{"compound": "amorphous Ga-Zn mixed oxide with a molar Ga-to-Zn ratio of 1:2", "system": "O atom (bonded to 4 Zn; 3.96 Å from the defect) at interstitial H (charge +1; as a hydroxyl; nearest metals Zn at 2.5 Å, Zn at 2.5 Å, Zn at 2.7 Å, Zn at 2.9 Å and Zn at 3.2 Å)", "method": "HSE06 on r2SCAN geometries", "remark": "such values missed their lab check; a learned potential made the glass; includes a lasting rearrangement of the glass", "¹⁷O NMR quadrupolar coupling parameter C_Q [MHz]": 2.27}
{"compound": "the reaction CH3CHNCH3* → CH3CNCH3* + H* on Ru(10-11)", "method": "r2SCAN+rVV10//rev-vdW-DF2", "remark": "not checked against measurements", "reaction energy relative to isolated adsorbed species, without coadsorbate interactions [eV]": -0.65}
{"compound": "Si(001)-(2×1) surface covered with adsorbed chlorine", "system": "band of the Ge-Si stretch of Si bonded to three Cl and Ge (mixed with the skeletal bend at Si bonded to three Cl and Ge; symmetric Si-Cl stretch of Cl bonded to Si; one mode per cell) at the reacting site after the step SiCl2(g) + Cl* → SiCl3* (at a surface Ge atom next to Ge), 2.4 nm² cell", "method": "rev-vdW-DF2", "remark": "the product may have lower forms", "harmonic frequency [1/cm]": 311}
{"compound": "OH-terminated α-cristobalite SiO2(101) bearing 4.9 single Si–OH groups per square nanometer", "system": "O atom (in CH3Cl3MoO; bonded to C and Mo) of the adsorbed product of the step O-MoCl4* + MeOH → O-MoCl3(OMe)* + HCl (earlier: MoCl5 binds at O-H and loses Cl as HCl), coverage 0.61 per nm²", "method": "PBEsol ΔSCF on r2SCAN+rVV10 geometries", "remark": "its lab check passed, but had no case like this; the product may have lower forms", "BE(O 1s) relative to E_vac of the surface prior to adsorption (single-line experimental calibration) [eV]": 538.20, "O 1s binding energy shift relative to the substrate peak [eV]": 0.26}
{"compound": "isolated system of one neutral zirconium atom and one neutral cesium atom", "system": "lowest electronic state found, spin-unrestricted", "method": "scalar-relativistic CCSD(T)", "remark": "unlike r2SCAN's", "net unpaired electron count at an internuclear distance of 1.5 Å": 3, "net unpaired electron count at an internuclear distance of 1.6 Å": 3, "net unpaired electron count at an internuclear distance of 2.8 Å": 3}
{"compound": "gaseous Ti(OtBu)⁺", "system": "triplet, rearranged, cation of: (tert-butoxo)titanium", "method": "ωB97X-D3(BJ)", "Ti–O separation [Å]": 1.802}
{"compound": "ZnF2(110) slab", "system": "ligand transfer F* + SiHCl(CH3)2 → Cl* + SiHF(CH3)2, which hands Cl to a top Zn atom (originally bonded to 5 F), 1.65 nm² cell", "method": "RPBE//r2SCAN+rVV10", "remark": "not checked against measurements", "adsorption energy of the unreacted molecule (negative = exothermic) [eV]": -0.03, "reaction energy from the separated reactants to the separated products [eV]": -0.28, "reaction energy from the separated reactants to the adsorbed products, before desorption [eV]": 0.19, "product desorption energy [eV]": -0.47, "E_rxn for the most stable form of the surface found, isolated reactants to isolated products [eV]": -0.42}
{"compound": "a free-standing (100) film of 6 cation layers cut from θ (C2/m) Al2O3", "system": "indexed on a 11.8 × 2.9 × 5.6 Å cell, 2×1 cell, with 5 H2O taken up on each face per 33 Å² cell", "method": "r2SCAN+rVV10", "remark": "not checked against measurements", "E − E(bulk R-3c corundum + free H2O) at 0 K [meV per cation]": -106.4, "energy of the crystal that it was cut from relative to the bulk α (corundum, R-3c) phase [meV per cation]": 76.9}
{"compound": "zinc-blende CdS", "space_group": "F-43m", "system": "Mg on Cd's site", "method": "DFT (r2SCAN)", "net atomic charge of Mg from Bader analysis, defect charge state 0 [e]": 1.68}
{"compound": "clean amorphous HfO2 surface", "system": "etch step CCl4(g) → CCl3 (near the surface, with no covalent bond to it) + Cl (on 1 Hf), where the CCl3 is held as a cation (CCl4 breaking its C-Cl bond), 1.19 nm² cell", "method": "rev-vdW-DF2//r2SCAN+rVV10", "remark": "not checked against measurements; one patch of a glass that a learned potential made", "adsorption energy of the unreacted molecule (negative = exothermic) [eV]": -0.73, "ΔE_rxn (separated reactants → product) [eV]": -0.33}
{"compound": "a-InGaZnO4 at a low density of 5.24 g/cm³", "system": "O atom (bonded to 1 In, 1 Ga and 2 Zn; 2.79 Å from the defect) at an O vacancy holding one H (charge +1; as H on metal; the missing O was bonded to 1 In, 1 Ga and 1 Zn; nearest metals Zn at 1.9 Å, In at 2.2 Å, Zn at 2.7 Å, Ga at 2.9 Å and In at 3.2 Å)", "method": "DFT (r2SCAN)", "remark": "such values missed their lab check; a learned potential made the glass; the sign means little, as η is near 1", "¹⁷O NMR quadrupolar coupling parameter C_Q [MHz]": 2.52, "electric-field-gradient (EFG) asymmetry η": 0.92}
{"compound": "isolated system of one neutral sodium atom and one neutral rubidium atom", "system": "lowest electronic state found, spin-unrestricted", "method": "scalar-relativistic CCSD(T)", "remark": "unlike r2SCAN's", "net unpaired electron count at an internuclear distance of 0.8 Å": 0.00}
{"compound": "loss of chlorine from SiCl3OC(CH3)(CHC(CH3)(O))* to form SiCl2OC(CH3)(CHC(CH3)(O))* and Cl* on the RuSi(110) facet (CsCl-type, Ru/Si-terminated)", "method": "optB88-vdW//rev-vdW-DF2", "remark": "the same calculation in rev-vdW-DF2 missed its lab check; a lower, chelated state may have been missed", "reaction barrier measured from the adsorbed reactant [eV]": 0.79}
{"compound": "β-Si3N4(0001) slab terminated by 6.0 NH2 and 6.0 NH per square nanometer of surface", "system": "C atom (bonded to 3 H and C; one of 2 alike) of intact adsorbed AlMe2(OiPr), coverage 0.67 per nm²", "method": "r2SCAN ΔSCF on r2SCAN+rVV10 geometries", "remark": "its lab check passed, but had no case like this", "BE(C 1s) relative to E_vac of the surface prior to adsorption (single-line experimental calibration) [eV]": 288.47}
{"compound": "V_O in amorphous In-Ga-Zn-O (In:Ga:Zn = 4:1:1 at. ratio)", "system": "174-atom sample no. 3, Fermi level at the conduction band minimum, against ½O2", "method": "HISS", "remark": "a learned potential made the glass; not checked against measurements", "formation energy at the most stable site in charge state +2 [eV]": 3.15, "formation energy at the most stable site in charge state 0 [eV]": 3.20}
{"compound": "amorphous In-Ga mixed oxide with a molar In-to-Ga ratio of 1:2", "system": "Ga atom (with a share of the trapped electrons; neighbours O at 1.89, 1.92 and 1.94 Å; nearest metal Ga at 2.72 Å; 1.59 Å from the defect) at an O vacancy (charge 0; the missing O was bonded to 1 In and 2 Ga; nearest metals Ga at 1.6 Å, Ga at 1.7 Å, In at 2.2 Å, In at 3.3 Å and Ga at 3.5 Å)", "method": "r2SCAN ΔSCF", "remark": "not checked against measurements; a learned potential made the glass", "XPS chemical shift ΔEb of the Ga 2p level relative to its mean in the defect-free film [eV]": -0.81}